PBEsol run on FeAl6 (Cmcm), Zr substituting for Al (site 2 of 3), 1 in 24 finished: density of states within about 0.4 eV of the Fermi level = 0.369 states/eV per atom
r2SCAN+SOC run on Sc2Ni6B (Fm-3m), Ga substituting for B, 1 in 4 (remark: doubtful: the average over energy may be far from the value at the Fermi level itself, and can even change the other way) finished: density of states within about 0.4 eV of the Fermi level = 0.492 states/eV per atom
LDA run on hexagonal NbB2 finished: density of states within about 0.4 eV of the Fermi level = 0.323 states/eV per atom
r2SCAN run on MnRh (Pm-3m), Au substituting for Rh, 1 in 16 finished: density of states within about 0.4 eV of the Fermi level = 0.722 states/eV per atom, spin polarisation near the Fermi level = 61.61 %, net spin moment of the cell = 68.3 μB, largest spin moment on one atom = 3.842 μB
r2SCAN run on trigonal CoAuIn3 (P3m1), neutral vacant Co site (VCo), 30-atom simulation cell (remark: doubtful: the average over energy may be far from the value at the Fermi level itself, and can even change the other way) finished: density of states within about 0.4 eV of the Fermi level = 0.376 states/eV per atom
optPBE-vdW run on Hf8AlGaGe2B4 (Imm2) (remark: doubtful: the cells may differ in a second way, such as a distortion that only some of them made, so their differences needn't come from the stated change) finished: density of states within about 0.4 eV of the Fermi level = 0.540 states/eV per atom
r2SCAN run on tetragonal YCoGe (P4/nmm), Zr dopant on an Y site (ZrY), 1 out of 8 finished: density of states within about 0.4 eV of the Fermi level = 0.778 states/eV per atom
HSE06 run on cubic ZrCu4Al (F-43m), Sn dopant on an Al site (SnAl), 1 out of 4 finished: density of states within about 0.4 eV of the Fermi level = 0.502 states/eV per atom
HSE06 run on orthorhombic Zr2Ti4VN7 (Imm2), C dopant on a N site (C_{N}) (site 2 of 7), C doping level: 14.3% finished: density of states within about 0.4 eV of the Fermi level = 0.329 states/eV per atom
HSE06 run on cubic Nb6WRh (Pm-3), Mo dopant on a W site (MoW), 1 out of 4 finished: density of states within about 0.4 eV of the Fermi level = 0.744 states/eV per atom
r2SCAN+SOC run on tetragonal Ba3Ti2O6 (I4/mmm), Sn dopant on a Ti site (SnTi), 1 out of 6 (remark: doubtful: the average over energy may be far from the value at the Fermi level itself, and can even change the other way) finished: density of states within about 0.4 eV of the Fermi level = 0.340 states/eV per atom
r2SCAN run on Ru2Co7Cu7 (P3m1), Fe substituting for Co (site 6 of 7), 14.3% Fe finished: density of states within about 0.4 eV of the Fermi level = 0.642 states/eV per atom, spin polarisation near the Fermi level = -37.43 %, net spin moment of the cell = 13.47 μB, largest spin moment on one atom = 2.932 μB